Calculated properties

V_Ge near the interface of SiO2 on strain-relaxed Si0.25Ge0.75(001), 6.1 Å from interface 2 on the Si0.25Ge0.75 side, at a site with 3 Ge and 1 Si nearest neighbours by HSE06 (remark: one site in one model; one charge is only metastable; not converged with the cell's size; this method missed its lab check) -> thermodynamic charge-state transition energy (+1/0) from the valence band top of Si0.25Ge0.75 -0.14 eV, E_C − E_t (+1/0, Si0.25Ge0.75) 0.97 eV, +1/0 trap level above the valence band edge of amorphous SiO2 4.23 eV, energy from the +1/0 transition level up to the amorphous SiO2 CBM 3.24 eV